Computed values

Formula	System	Functional	Remark	Mo 3d5/2 core-level binding energy relative to EF (calibrated against one experimental peak) [eV]	Mo 3d5/2 chemical shift referenced to the substrate's own Mo 3d5/2 line [eV]
Mo(110), with half a layer of O in threefold hollows (2×1)	surface Mo atom (bonded to O and 10 Mo, and to C of the adsorbate; 1.1 Å below the adsorbate-free surface's top heavy atom) beside reacted Hf(MeCp)2Me(OMe) (split into C13H17HfO (on Mo and O) and CH3 (on Mo)), coverage 0.55 per nm²	RPBE ΔSCF on r2SCAN+rVV10 geometries	its lab check passed, but had no case like this; other products may be lower	228.09	0.19